PBEsol on HSE06 geometries gives C on Si's site in alpha-quartz SiO2 (P3221) (charge -1, spin 1/2, about C1 symmetry, nucleus: Si with 4 O at 1.61 to 1.63 Å, 2.65 Å from the atom with the most spin) (remark: this charge is never the stable one; the isotropic part lacks core polarization) a ²⁹Si a$_{iso}$ of -22.2 MHz and an anisotropic ²⁹Si hyperfine constant b (A∥ = a + 2b) of -2.31 MHz.
RPBE predicts that the P-decorated (001) Σ5 twist GB in BCC Mo (solute concentration per unit boundary area: 1.01 nm⁻²) (remark: the same calculation in r2SCAN missed its lab check) has a most negative segregation energy among the sites, from the most stable site in bulk Mo (negative = attractive) of -1.58 eV.
PBEsol + Boltzmann transport with a constant mean free path gives Li4Ba3Bi4 (Immm) (r2SCAN structure, axes a < b < c) (remark: the same calculation in r2SCAN missed its lab check; without dispersion, so weakly bound layers or chains may lie too far apart; so anisotropic that a polycrystal's value can lie far from the mean) a n$_{H}$(295 K) from the magnitude of the mean Hall coefficient of 0.126 ×10²² cm⁻³ and a Hall mobility per nanometre of carrier mean free path (T = 295 K) of 6.42 cm²/(V s).
HSE06 gives interstitial cadmium in diamond cubic silicon (charge +1, spin 1/2, about Td symmetry, nucleus: Cd with 10 Si at 2.53 to 2.80 Å, part of the defect and with the most spin) (remark: this charge is never the stable one; probably depends on the cell's size; the isotropic part lacks core polarization) an A$_{iso}$(¹¹¹Cd) of -3663 MHz and a ¹¹¹Cd dipolar hyperfine constant A$_{dip}$ (A∥ = A$_{iso}$ + 2A_dip) of 0.00 MHz.
r2SCAN+rVV10 predicts that Be-doped wurtzite ZnO with Be on 8.33% of cation sites (zero stress, single Zn$_{44}$Be$_{4}$O$_{48}$ SQS, lowest-energy unconstrained switching path found, 48 f.u. reversed) has a V$_{TS}$ per cation of 22.89 Å^3, a lattice parameter ratio c/a of the transition-state structure of 1.616 and a calculated band gap (at the transition state) of 1.45 eV.
r2SCAN+rVV10 gives one Al atom on free-standing pristine monolayer 1T-ZrS2 (remark: this method missed its lab check; may not be converged) an E$_{b}$ at the lowest-energy site, relative to the free atom (positive = bound) of 2.50 eV, an energy of the transition state for crossing the sheet, with the free atom as zero of 0.38 eV, a most favorable site energy measured from bulk aluminum of 1.23 eV and a transition-state energy of through-layer migration, bulk aluminum as reference of 4.12 eV.
r2SCAN+rVV10 gives a rearranged form of bare C54-TiSi2(001), after adsorbing 23.0 H per nm² (1.57 nm² surface cell) (remark: a rebuilt layer, which a real surface needn't reach; from a provisional projection) a ⟨ICOHP⟩ before modification (intact back bonds to Si and Ti, surface Ti receiving 1 added H) of -1.60 eV and an average ICOHP of intact back bonds to Si and Ti after modification, for surface Ti bonded to 1 added H of -1.57 eV.
r2SCAN+rVV10 gives a short-circuited W(110)/Hf$_{0.5}$Zr$_{0.5}$O$_{2}$(001)/W(110) capacitor with a polar Pca2_1 film (8 cation planes thick, ordered alloy, bcc W strained to fit the film, abrupt single-domain model, polarization counted from cubic fluorite, with 1/2 O added for each outermost cation at its top interface, polarized away from the top interface, planes counted from the interface that the polarization points away from) (remark: not checked against measurements) an out-of-plane polar shift between the cation and anion sublattices at cation layer 7 of 0.31 Å.
r2SCAN+rVV10 on r2SCAN geometries gives cleavage on the (111) plane of C (Fd-3m) (cut between atomic planes 1.54 Å apart, reconstructed in a cell of 2.52 × 4.36 Å) (remark: not checked against measurements) a work of cleavage into two relaxed surfaces with the energetically most favourable structure found at the r2SCAN level of 8.34 J/m².
r2SCAN with HSE06 band edges predicts that a chlorine dopant on a fluorine site in α-aluminium fluoride (R$\bar{3}$c) has a lowest stable charge state of 0.00 e.
ωB97M-V/SMD//B3LYP-D4 with 12 explicit outer waters and a learned potential's vibrations predicts that the aqueous conversion of [Ru(C2H5O7P2)(H2O)4] (octahedral, doublet, ligand bound by 2 phosphoryl O, protonated at alcohol O and phosphoryl O) to [Ru(C2H5O7P2)(H2O)4] (octahedral, doublet, ligand bound by 1 alcohol O and 1 phosphoryl O, protonated at phosphoryl O ×2) (ligand, in any protonation state: 1-hydroxyethane-1,1-diphosphonate) (remark: not checked against measurements; unsure by about 10 kJ/mol) has a change in standard Gibbs free energy at 25 °C of 9.0 kJ/mol.
r2SCAN+rVV10 on rescaled rev-vdW-DF2 geometries predicts that Mo substituting for one Al atom in the top layer of Al/Rh-terminated RhAl(110) (remark: the same calculation in rev-vdW-DF2 missed its lab check on pure metals) has a Mo_Al defect formation energy with chemical potentials from solid Mo and solid Al of 3.07 eV and an E$_{segr}$ from a like site at 4.3 Å depth to this site (negative if exothermic) of -0.66 eV.
binary-encounter-Bethe (BEB) theory on Hartree-Fock orbitals with an ωB97M-V threshold gives gaseous In(OH2) (name: aquaindium) (remark: not checked against measurements) a total electron-impact ionization cross section Q$_{ion}$(50 eV) of 8.05 Å², a total electron-impact ionization cross section Q$_{ion}$(70 eV) of 8.00 Å², a total electron-impact ionization cross section Q$_{ion}$(100 eV) of 7.51 Å², a total electron-impact ionization cross section Q$_{ion}$(200 eV) of 5.92 Å², a total electron-impact ionization cross section Q$_{ion}$(500 eV) of 3.58 Å² and a total electron-impact ionization cross section Q$_{ion}$(1000 eV) of 2.22 Å².
ωB97M-V//r2SCAN+rVV10 predicts that the reaction O-H* + Ru(cymene)(chd) → O-Ru(cymene)(chd·H)* (Ru(cymene)(chd) = (1,3-cyclohexadiene)(p-cymene)ruthenium) on beta-Si$_{3}$N$_{4}$ (0001) with 6.0 OH and 6.0 NH groups per nm² (1.50 nm² supercell) (remark: r2SCAN+rVV10 missed its lab check on barriers; a lower path may exist; the slab has a lower form) has a transition-state energy relative to the adsorbed state of 1.73 eV and an apparent activation energy relative to the separated reactants of 0.71 eV.
HSE06 on r2SCAN geometries predicts that a Zn atom (bonded to 4 O; 3.30 Å from the defect) at an O vacancy holding one H (charge -1; as H on metal; the missing O was bonded to 1 Ga and 3 Zn; nearest metals Ga at 1.8 Å, Zn at 1.9 Å, Zn at 2.2 Å, Zn at 2.6 Å and Zn at 3.3 Å) in amorphous indium gallium zinc oxide with an atomic ratio of In:Ga:Zn = 1:3:6 (remark: such values missed their lab check; a learned potential made the glass; metals trap two of the electrons, and in HSE06 such forms are almost never as stable as charge +1) has a C_Q(⁶⁷Zn) of 15.5 MHz.
RPBE//rev-vdW-DF2 gives the ligand detachment step from AlH$_{2}$(hfac)* to AlH$_{2}$* + hfac* at the Ru(0001) surface (hfac: hexafluoroacetylacetonate) (remark: this method puts whole depositions too far uphill) a reaction energy at infinite separation of the adsorbed species of 0.81 eV.